DFT results

We ran LAK + defect scattering theory on a nearest-neighbor N_i–Va_Al pair in zirconium trialuminide (Al3Zr) (Pm-3m) (remark: not checked against measurements) and found that its specific residual resistivity (dilute limit) is 12.3 μΩ cm per at.%.